SiC [P63mc], interstitial H at the single Shockley stacking fault (3,1) on (0001), 4H polytype, Zhdanov numbers counted towards the Si face, charge +1, relative to its lowest site in the bulk on the polar fault's lower-energy side | r²SCAN (VASP) (remark: not checked against measurements; a relaxation didn't converge; uncertain by about 0.005 eV from the potential step across the fault) | relative energy of the site coordinated by 1 C, 5.8 Å from the fault centre towards the cation-terminated face 0.017 eV | site energy at 12.3 Å from the fault center toward the anion face, next to 1 C 0.001 eV | site energy at 13.0 Å from the fault center toward the anion face, next to 1 C 0.026 eV | site energy at 14.3 Å from the fault center toward the anion face, next to 1 C 0.013 eV